First-principles data

Pb2GeSn (P3m1) | revPBE | D(E) averaged from about 0.4 eV below to about 0.4 eV above E_F: 0.271 states/eV per atom
GaAlP2 (P-4m2), superlattice with a 3 + 3 repeat | PBE | G_VRH: 49.26 GPa | polycrystalline Young's modulus (Hill): 122.5 GPa | Poisson's ratio from the Hill-averaged bulk and shear moduli: 0.244 | empirically estimated Vickers hardness: 7.438 GPa | speed of sound (longitudinal, polycrystalline): 6.785 km/s | S-wave velocity of the polycrystalline material: 3.949 km/s